DFT results

PBEsol run on monoclinic ordered MoP1.5As0.5 (Cm, #8), (010) slab, 9.4 Å thick film finished: density of states within about 0.2 eV of the Fermi energy = 0.659 states/eV per atom
r2SCAN+D3(BJ) run on monoclinic Ta2ReS5Se (Cm, #8) finished: density of states within about 0.2 eV of the Fermi energy = 0.364 states/eV per atom
r2SCAN run on monoclinic Ba2CoN2 (C2/m, #12), (010) slab, 5.6 Å thick film finished: density of states within about 0.2 eV of the Fermi energy = 0.203 states/eV per atom, spin polarization near E_F = -18.25 %, largest on-site spin moment = 1.187 Bohr magnetons
r2SCAN run on hexagonal NbInS2 (P-6m2, #187) finished: density of states within about 0.2 eV of the Fermi energy = 0.346 states/eV per atom, average v_F = 4.490 10⁵ m/s
PBEsol run on A15 tungsten, (311) slab, 4.4 Å thick film finished: density of states within about 0.2 eV of the Fermi energy = 0.958 states/eV per atom
r2SCAN run on monoclinic YSc5S6 (C2/m, #12), (010) slab, 16.5 Å thick film finished: density of states within about 0.2 eV of the Fermi energy = 0.450 states/eV per atom
PBEsol run on ZrNbSb (I4/mmm), (001) surface, 22.3 Å film finished: density of states within about 0.2 eV of the Fermi energy = 0.663 states/eV per atom
PBEsol run on tetragonal V2WSi2 (P4/mbm, #127), (100) slab, 12.9 Å thick film finished: density of states within about 0.2 eV of the Fermi energy = 0.742 states/eV per atom
PBEsol run on Mn3Co, (0001) film, about 8 Å thick, with Ir for the outermost Co finished: density of states within about 0.2 eV of the Fermi energy = 1.152 states/eV per atom
HSE06 run on monoclinic Zr6N5 (C2/m, #12), (110) slab, 13.9 Å thick film finished: density of states within about 0.2 eV of the Fermi energy = 0.352 states/eV per atom
PBEsol run on Mn2PAs (Pmn21), (010) surface, 10.6 Å film finished: density of states within about 0.2 eV of the Fermi energy = 0.661 states/eV per atom, spin polarization near E_F = -13.94 %, largest on-site spin moment = 2.437 Bohr magnetons
PBEsol run on rhombohedral Nb3V3Pt2 (R32, #155), (10-10) slab, 4.0 Å thick film finished: density of states within about 0.2 eV of the Fermi energy = 1.196 states/eV per atom
r2SCAN+SOC run on tetragonal Y4AgAl3 (P4/mmm, #123), (110) slab, 10.0 Å thick film finished: density of states within about 0.2 eV of the Fermi energy = 0.630 states/eV per atom
PBEsol run on LaRhSb2, (100)-oriented film, roughly 13 angstroms thick, using the ordered phase's crystallographic axes, outermost lanthanum atoms replaced by cerium finished: density of states within about 0.2 eV of the Fermi energy = 1.163 states/eV per atom, spin polarization near E_F = 38.76 %, largest on-site spin moment = 0.592 Bohr magnetons
PBEsol run on Ta2Ru3Al (P4/mmm), (110) surface, 8.8 Å film (remark: doubtful) finished: density of states within about 0.2 eV of the Fermi energy = 0.485 states/eV per atom
PBEsol run on orthorhombic FeCoNi3 (Cmcm, #63) finished: density of states within about 0.2 eV of the Fermi energy = 0.938 states/eV per atom, spin polarization near E_F = -65.66 %, largest on-site spin moment = 2.713 Bohr magnetons
HSE06 run on monoclinic Sr2AgAl (P21/m, #11), (010) slab, 4.7 Å thick film finished: density of states within about 0.2 eV of the Fermi energy = 0.589 states/eV per atom
HSE06 run on tetragonal NiZnAs (P4/nmm, #129), (001) slab, 11.0 Å thick film finished: density of states within about 0.2 eV of the Fermi energy = 0.422 states/eV per atom
LDA run on tetragonal TaMo2 (P4/mmm, #123), (110) slab, 9.0 Å thick film (remark: doubtful) finished: density of states within about 0.2 eV of the Fermi energy = 0.790 states/eV per atom
WC run on Ba2CaCu2ZnO6 (P4/mmm), (101) surface, 3.7 Å film finished: density of states within about 0.2 eV of the Fermi energy = 0.489 states/eV per atom
PBEsol run on tetragonal Co2NiAg (P4mm, #99), (110) slab, 5.5 Å thick film finished: density of states within about 0.2 eV of the Fermi energy = 1.116 states/eV per atom, spin polarization near E_F = -72.26 %, largest on-site spin moment = 1.839 Bohr magnetons
PBEsol run on GaSnBi (I4mm), (110) surface, 12.2 Å film (remark: doubtful) finished: density of states within about 0.2 eV of the Fermi energy = 0.436 states/eV per atom
r2SCAN run on tetragonal Mg3Zn2In (P4/mmm, #123), (110) slab, 4.6 Å thick film (remark: doubtful) finished: density of states within about 0.2 eV of the Fermi energy = 0.502 states/eV per atom
rev-vdW-DF2 run on Nb4Sn3 (I4/mmm), (101) surface, 3.5 Å film finished: density of states within about 0.2 eV of the Fermi energy = 0.964 states/eV per atom